Calculated properties

| compound | space group | method | formation energy [eV per atom] | lab value |
|---|---|---|---|---|
| LaLuSb | I4/mmm | r2SCAN | -1.0 | - |
| GaIrTm | Pnma | r2SCAN | -1.0 | - |
| Ba3MoN4 | Pbca | r2SCAN | -1.1 | - |
| Pd2SbTe3 | Cm | r²SCAN+rVV10 | -0.3 | - |
| S4Zr3 | Cmmm | r2SCAN | -1.8 | - |
| Fe5Si2B | I4/mcm | r2SCAN | -0.2 | - |
| SrSn3F12 | C2 | r2SCAN | -2.9 | - |
| HgTiO3 | C2/c | r2SCAN | -2.1 | - |
| Ba2NiTiO6 | R3m | r2SCAN | -2.7 | - |
| AgMg26Se26At | Cm | HSEsol | -1.3 | - |
| Ca2N | Fd-3m | r²SCAN+rVV10 | -0.9 | - |
| CsCu12Ni8Te4 | P4/mmm | r²SCAN+rVV10 | -0.1 | - |
| Al23GdGe6O48 | Pm | PBE0 | -2.8 | - |
| Fe2Hg3Mn2Rh5 | I-4m2 | r2SCAN | -0.2 | - |
| B2O6VZr | R-3 | r2SCAN | -2.9 | - |
| ordered LiBa0.5Sr0.5Sb | P-3m1 | r²SCANh | -1.2 | - |
| LuO3Pr | Pnma | r2SCAN | -3.7 | - |
| ordered K0.5Na0.5GaTi2O6 | P21/m | r²SCAN+rVV10 | -2.9 | - |
| Zr5Tl4C4 | P-3m1 | r2SCAN | -0.7 | - |
| Zn3SiP2Br4 | P-4m2 | r²SCAN+rVV10 | -0.7 | - |
| SiO2 | P2/m | r²SCAN+rVV10 | -3.0 | SiO2 (α-quartz, P3121): formation enthalpy = -217 kcal/mol, or -3.14 eV/atom |
| Pd12Sb3Zn | P4/mmm | r2SCAN | -0.4 | - |
| Cs2Sc6Te9 | P-62m | r²SCAN+rVV10 | -1.5 | - |
| AgAuS4SnSr | I-4 | r²SCAN+rVV10 | -0.8 | - |